## H-terminated Si0.5Ge0.5(100)-(2×1) with one H per dimer atom, etch step (*Ge)2(*GeH)SiH + H2O2(g) → (*Ge)(*GeH)SiH(OH) + *Ge(OH) (H2O2 breaking the Si-Ge back bond), reacting Si: initial d(Si-H) = 1.49 Å, d(Si-Ge) = 2.38, 2.39, 2.45 Å, 2.39 Å bond broken, 1.22 nm² supercell
HSE06-D3(BJ)//r²SCAN+rVV10 results
remark: not checked against measurements; one random arrangement of the alloy
adsorption energy before reaction (negative if bound): -0.28 eV
reaction energy (from the separated reactants to the product): -3.55 eV